First-principles data

monoclinic HfO2 [P2_1/c, no. 14], Ru substitutional on Hf, charge state -2 by r2SCAN (remark: such values missed their lab check, which had only other elements; the frozen core may make Hf's shifts 10 to 20% too large) -> initial-state Hf 4f binding-energy shift from the perfect crystal (one atom 3.8 Å from the defect's centre) -0.54 eV, initial-state Hf 4f binding-energy shift from the perfect crystal (one atom 3.9 Å from the defect's centre) -0.59 eV